DFT results

crystal  method  remark  result
free-standing 2H-MoSe2 ML with Zr at one Mo site and an H atom adsorbed beside it  r2SCAN+rVV10  the same atoms are lower as another defect; not checked against measurements  formation energy when neutral (from hcp Zr, H2 gas and bcc Mo) -0.37 eV
free-standing 2H-WS2 ML with Sn at one W site and an H atom adsorbed beside it  r2SCAN+rVV10  the same atoms are lower as another defect; not checked against measurements  formation energy when neutral (from α-Sn, H2 gas and bcc W) 5.52 eV
OH on S's site in free-standing monolayer PdS2 (pentagonal)  DFT-HSE06  a hybrid suits the metal reservoir poorly; not checked against measurements  formation energy when neutral (from O2 gas, H2 gas and α-S) -0.03 eV
substitutional molybdenum on the tungsten sublattice of an unsupported 2H-WSe2 monolayer at 2% tensile biaxial strain  r2SCAN+rVV10  not checked against measurements  zero-charge formation energy from bcc Mo and bcc W metals -0.45 eV
Ga at the Sn site of monolayer SnSe in its puckered, phosphorene-type phase (free-standing)  DFT-HSE06  not checked against measurements  neutral formation energy referenced to solid Ga and α-Sn 0.47 eV